Simulation summary

NiRhF<sub>6</sub> in R-3, +2.4% biaxial strain in the (0001) plane / r²SCAN / strain normal to the (0001) plane -1.752 %
Zr<sub>3</sub>SSe<sub>5</sub> in P3m1, +2% biaxial strain in the (0001) plane / r²SCAN+D3(BJ) / strain normal to the (0001) plane -0.965 %
MAX-phase Zr<sub>2</sub>InN, -1.5% biaxial strain in the (0001) plane / r²SCAN / strain normal to the (0001) plane 1.217 %
RbScTe<sub>2</sub> in P6<sub>3</sub>/mmc, +1.6% biaxial strain in the (0001) plane / r²SCAN / strain normal to the (0001) plane -1.021 %
rhombohedral BaTiO<sub>3</sub>, +0.8% biaxial strain in the (0001) plane / r²SCAN / strain normal to the (0001) plane -0.196 %
CdNiC2O6 in R-3, +1% biaxial strain in the (0001) plane / HSE06 / strain normal to the (0001) plane -1.163 %
NiMoO<sub>3</sub> in R-3, -1% biaxial strain in the (0001) plane / r²SCAN / strain normal to the (0001) plane 0.904 %
K2NaBi in P63/mmc, -1% biaxial strain in the (0001) plane / HSE06 / strain normal to the (0001) plane 0.477 %
SiSn in P-6m2, +0.8% biaxial strain in the (0001) plane / HSE06 / strain normal to the (0001) plane -0.240 %
ScInGa<sub>2</sub>N<sub>4</sub> in R-3m, +1.2% biaxial strain in the (0001) plane / PBEsol / strain normal to the (0001) plane -0.563 %
BaBi2Al2O7 in R32, -1.5% biaxial strain in the (0001) plane / HSE06 / strain normal to the (0001) plane 0.983 %
In2Al5As6Sb in R3m, -1.5% biaxial strain in the (0001) plane / r²SCAN / strain normal to the (0001) plane 0.767 %